Calculated properties

| crystal | space group | case | functional | result |
|---|---|---|---|---|
| NiSi3P3 | P2_1, monoclinic | (001) slab, outermost layer Si, subsurface SiP | r²SCAN | outer atoms move out from slab middle (Si) 0.04 Å |
| InGeSe3 | P-31m, trigonal | (0001) slab, outermost layer 3 Se, subsurface Ge | r2SCAN+rVV10 | outer atoms move out from slab middle (Se) 0.00 Å |